* Ni₆PtFe in Pmm2, #25: PET-OMat-S (machine-learned potential) formation energy -0.05 eV per atom
* SnAuAg₂ in P3m1, #156, (0001) in-plane biaxial strain of +1.5%, no out-of-plane cell relaxation: PBEsol mean Fermi velocity 10.66 10⁵ m/s, energy relative to the unstrained cell 4.997 meV/atom, mean in-plane stress, positive in tension 2.706 GPa
* Al₂In₄P₃As₃ in P3m1, #156: PBE calculated smallest direct gap 0.407 eV
* W2Ta3 in Fmmm: EAM (force field) lowest optical phonon at the zone centre (negative if imaginary) 54.00 cm⁻¹
* FeNi₂Si in Fm-3m, #225, fixed Ru₂FeSi cell: r2SCAN (remark: without LO-TO splitting) highest zone-center phonon frequency 205 cm⁻¹
* MnRb₂F₄ in I4/mmm, #139: PBE mean electron effective mass 0.49 electron masses
* AlGaMgSe₄ in I-4, #82, at 4 gigapascals: AM05 hole mass (harmonic mean over directions) 0.406 m_e
* NbVS₄ in Cmmm, #65, at 8 gigapascals: PBEsol density of states within about 0.2 eV of the Fermi level 0.610 states/eV per atom
* NbTaSe₅ in I4mm, #107, at 8 gigapascals: PBEsol density of states within about 0.2 eV of the Fermi level 0.761 states/eV per atom
* WSe₂, 2D slab: PBEsol electron affinity 3.46 eV
* zinc-blende Si₀.₅Ge₀.₅: r2SCAN longitudinal speed of sound in a polycrystal 6.552 km/s, transverse speed of sound in a polycrystal 4.021 km/s, elastic Debye temperature 476.5 K
* PdNi in R-3m, #166: LDA density of states within about 0.2 eV of the Fermi level 1.636 states/eV per atom, mean Fermi velocity 2.959 10⁵ m/s, spin polarisation near the Fermi level -70.54 %, largest spin moment on one atom 0.769 μB
* α-TiNBr in Pmmn, -3% uniaxial strain along [001]: PBE+D3(BJ) energy relative to the unstrained cell 2.013 meV/atom, uniaxial stress, positive in tension -1.158 GPa
* Mg9Er2Mn4Pb8 in Cm: PBE lattice constant a 10.43 Å, lattice constant b 15.06 Å, lattice constant c 8.260 Å, β of the conventional cell 117.9 °
* HgZn₂PBi in P4mm, #99: PBE+D3(BJ) volume 24.2 Å³ per atom
* TiSi6C7 in R3m, -1.5% uniaxial strain along [0001]: GFN1-xTB (tight binding) hole mass (harmonic mean over directions) 1.313 m_e, energy relative to the unstrained cell 2.720 meV/atom, uniaxial stress, positive in tension -5.156 GPa